Simulation summary

We ran r²SCAN on H_i point defect near the interface of a-SiO₂ on a-InGaZnO₄ (5.3 Å into the amorphous InGaZnO4 from interface 1, bonded to 1 O at charge +1, bonded to 1 Ga at charge -1) (remark: one site in one model; shallow levels aren't counted) and found that its stable charge state across the a-InGaZnO₄ band gap is 1 e.
We ran HISS on a regular Ga atom (as a self-trapping site) near the interface of amorphous HfO2 on amorphous InGaZnO4 (6.4 Å into the amorphous InGaZnO4 from interface 1, at a site bonded to 4 O) (remark: one site in one model; shallow levels aren't counted) and found that its stable charge state across the a-InGaZnO₄ band gap is 0.00 e.
When an O vacancy with added F near the interface of amorphous Al2O3 on amorphous InGaZnO4 (0.7 Å into the amorphous InGaZnO4 from interface 2) is calculated with r²SCAN (remark: one site in one model; shallow levels aren't counted), the stable charge state across the a-InGaZnO₄ band gap is 1 e.